Calculated properties

formula	symmetry	system	method	result	experiment
tetragonal Ca1 Y4 Zn5	P4/mmm	-	r²SCAN	density ρ 5.22 g/cm³; decomposition energy (negative if stable) 7 meV atom⁻¹; cohesive energy (E_coh) 2.95 eV atom⁻¹; DOS at the Fermi level 0.81 per eV per atom	-
monoclinic Au4 Ni1 S3	C2	-	r²SCAN+rVV10	density ρ 9.75 g/cm³; decomposition energy (negative if stable) 149 meV atom⁻¹; cohesive energy (E_coh) 3.72 eV atom⁻¹; DOS at the Fermi level 0.22 per eV per atom	-
monoclinic Cr2 S5 Y2	P2₁/m	-	r²SCAN+rVV10	density ρ 4.05 g/cm³; decomposition energy (negative if stable) 97 meV atom⁻¹; cohesive energy (E_coh) 5.16 eV atom⁻¹	-
orthorhombic Be1 Pt1 Se3	Cmcm	-	r²SCAN+rVV10	density ρ 6.80 g/cm³; decomposition energy (negative if stable) 242 meV atom⁻¹; cohesive energy (E_coh) 4.02 eV atom⁻¹; DOS at the Fermi level 0.14 per eV per atom	-
triclinic Hg3 Mg1 O4	P1̄	-	r²SCAN+rVV10	density ρ 9.64 g/cm³; decomposition energy (negative if stable) 69 meV atom⁻¹; cohesive energy (E_coh) 2.95 eV atom⁻¹	-
SbSiTe4	P-1	-	r²SCAN+rVV10	density ρ 5.39 g/cm³; decomposition energy (negative if stable) 30 meV atom⁻¹; cohesive energy (E_coh) 3.02 eV atom⁻¹	-
trigonal Cu2 Ni2 O5	P3m1	-	r²SCAN+U	density ρ 6.00 g/cm³; decomposition energy (negative if stable) 134 meV atom⁻¹; DOS at the Fermi level 0.34 per eV per atom	-
tetragonal Al1 Cu2 Ta1	P4/nmm	-	r²SCAN	density ρ 10.06 g/cm³; decomposition energy (negative if stable) 110 meV atom⁻¹; cohesive energy (E_coh) 4.97 eV atom⁻¹; DOS at the Fermi level 0.47 per eV per atom	-
orthorhombic C2 Cr1 Mo1	Pmm2	-	PBEsol	density ρ 7.80 g/cm³; decomposition energy (negative if stable) 94 meV atom⁻¹; DOS at the Fermi level 0.28 per eV per atom	-
PtGeF8	C2/c	no spin	r²SCAN+rVV10	density ρ 5.87 g/cm³; cohesive energy (E_coh) 3.73 eV atom⁻¹	-
cubic Au1 Ge1 Mn1	F4̄3m	-	r²SCAN	density ρ 9.47 g/cm³; cohesive energy (E_coh) 3.66 eV atom⁻¹; DOS at the Fermi level 0.269 per eV per atom	-
monoclinic Mn4 Si3	P2/m	-	r²SCAN	density ρ 5.82 g/cm³; decomposition energy (negative if stable) 21 meV atom⁻¹; cohesive energy (E_coh) 4.18 eV atom⁻¹; DOS at the Fermi level 0.38 per eV per atom	-
triclinic B1 F8 Ta1	P1̄	-	r²SCAN+rVV10	density ρ 4.47 g/cm³; decomposition energy (negative if stable) 4 meV atom⁻¹; cohesive energy (E_coh) 5.47 eV atom⁻¹	-
cubic Ca3 Ir2 Mg2 O12 Sr1	Pn3̄	-	r²SCAN	density ρ 5.91 g/cm³; decomposition energy (negative if stable) 15 meV atom⁻¹; cohesive energy (E_coh) 5.29 eV atom⁻¹	-
BaCdInBi2	P63/mmc	-	r²SCAN+rVV10	density ρ 7.27 g/cm³; decomposition energy (negative if stable) 12 meV atom⁻¹; cohesive energy (E_coh) 2.79 eV atom⁻¹; DOS at the Fermi level 0.02 per eV per atom	-
orthorhombic Ag1 In1 Y1	Imm2	nonmagnetic calculation	r²SCAN	density ρ 7.31 g/cm³; cohesive energy (E_coh) 3.64 eV atom⁻¹; DOS at the Fermi level 0.408 per eV per atom	-
NiPtTaTe2	Pnma	-	r²SCAN+rVV10	density ρ 10.92 g/cm³; decomposition energy (negative if stable) 75 meV atom⁻¹; cohesive energy (E_coh) 5.31 eV atom⁻¹; DOS at the Fermi level 0.55 per eV per atom	-
MgMoF8	P-1	-	r²SCAN+rVV10	density ρ 3.23 g/cm³; decomposition energy (negative if stable) 123 meV atom⁻¹; cohesive energy (E_coh) 4.42 eV atom⁻¹	-
monoclinic Au2 S4 Sc2 Sn1	Cm	-	r²SCAN+rVV10	density ρ 6.50 g/cm³; decomposition energy (negative if stable) 51 meV atom⁻¹; cohesive energy (E_coh) 4.83 eV atom⁻¹; DOS at the Fermi level 0.09 per eV per atom	-
ScFeGe	P-62m	no spin	r²SCAN	density ρ 6.39 g/cm³; cohesive energy (E_coh) 4.58 eV atom⁻¹; DOS at the Fermi level 0.37 per eV per atom	-
tetragonal Al1 Fe1 Si1	P4mm	-	r²SCAN	density ρ 4.51 g/cm³; decomposition energy (negative if stable) 103 meV atom⁻¹; cohesive energy (E_coh) 4.48 eV atom⁻¹; DOS at the Fermi level 0.35 per eV per atom	-
triclinic B1 Bi1 Ni1	P1̄	-	r²SCAN+rVV10	density ρ 8.74 g/cm³; decomposition energy (negative if stable) 61 meV atom⁻¹; cohesive energy (E_coh) 4.70 eV atom⁻¹; DOS at the Fermi level 0.28 per eV per atom	-
monoclinic Ge1 Se3 Tl1	Cc	-	r²SCAN	density ρ 5.52 g/cm³; decomposition energy (negative if stable) 29 meV atom⁻¹; cohesive energy (E_coh) 3.06 eV atom⁻¹	-
monoclinic In2 Se3	Cc	nonmagnetic calculation	r²SCAN+rVV10	density ρ 5.33 g/cm³; cohesive energy (E_coh) 3.34 eV atom⁻¹	In2 Se3 (orthorhombic): density = 5.67 g/cm³; In2 Se3 (phase not stated): cohesive energy = 3.05 eV per atom (heats of formation)